At the ωB97X-D3(BJ) level, the gas-phase abstraction Mo((CH3)3CN)2(N(CH3)2)2 + OH → Mo(CH3C(CH2)(CH3)N)((CH3)3CN)(N(CH3)2)2 + H2O (remark: a species has a lower, rearranged form) shows a Hirshfeld charge on the Mo in the first product of 0.76 e.